First-principles data

1. Zr2LiPTe2 [R-3m, rhombohedral]: isotropic Eliashberg theory in PBEsol isotropic Eliashberg T_c 0.0 K
2. AlMgSi [P-62m, hexagonal]: r2SCAN calculated density 2.50 g cm⁻³, energy above the lowest-energy combination of other phases 88 meV/atom, E_coh 3.34 eV/atom, density of states at the Fermi level 0.40 per eV per atom